polar Pca2_1 Hf$_{0.5}$Zr$_{0.5}$O$_2$(001) slab between the Ti faces of two TiN(111) electrodes shorted together, 8 cation planes thick, ordered alloy, rock-salt TiN strained to fit the film, abrupt single-domain model, polarization counted from cubic fluorite, with 1/2 O removed and 1/2 N added for each outermost cation at its top interface, at the bottom electrode
functional: r²SCAN+rVV10
remark: this method missed its lab check; includes any change in the interface's bonding
n-type SBH difference between polarization states (away from minus toward the electrode): 0.59 eV
λ$_{eff}$: 0.054 Å

short-circuited Pt/o-Hf$_{0.5}$Zr$_{0.5}$O$_2$/Pt heterostructure (polar Pca2_1 phase, all layers (111)-oriented), 6 cation planes thick, ordered alloy, fcc Pt strained to fit the film, abrupt single-domain model, polarization counted from cubic fluorite, with 1/2 O added for each outermost cation at its top interface, at the bottom electrode
functional: PBEsol on r²SCAN+rVV10 geometries
remark: the same calculation in r2SCAN+rVV10 missed its lab check; an electrode reconstructed; includes any change in the interface's bonding
n-type SBH difference between polarization states (away from minus toward the electrode): 0.20 eV

(001)-oriented polar orthorhombic Hf$_{0.5}$Zr$_{0.5}$O$_2$ (space group Pca2_1) between short-circuited (110)-oriented molybdenum electrodes, 8 cation planes thick, ordered alloy, bcc Mo strained to fit the film, abrupt single-domain model, polarization counted from cubic fluorite, with Ti in place of the metal of the electrode's first plane at its top interface, at the top electrode
functional: PBEsol on r²SCAN+rVV10 geometries
remark: the same calculation in r2SCAN+rVV10 missed its lab check; a band edge is near the Fermi level in r2SCAN+rVV10, so carriers may spill into the film; electrons in the film probably pin an interface's barrier; includes any change in the interface's bonding
n-type SBH difference between polarization states (away from minus toward the electrode): 0.63 eV

a shorted capacitor of wurtzite Zn0.67Mg0.33O (0001) between Ru(0001) electrodes, 8 cation planes thick, ordered alloy with zigzag chains of the rarer cation, hcp Ru strained to fit the film, abrupt single-domain model
functional: LDA on r²SCAN+rVV10 geometries
remark: the same calculation in r2SCAN+rVV10 missed its lab check; a band edge is near the Fermi level in r2SCAN+rVV10, so carriers may spill into the film; includes any change in the interface's bonding
n-type SBH difference between polarization states (away from minus toward the electrode): -0.95 eV